Calculated properties

Nd₆TaO₁₂ (P-1) was studied in r2SCAN, where its volume equals 15.2 Å³ per atom.
Ra3Ga (P63/m) was studied in r2SCAN, where its volume equals 50.2 Å³ per atom.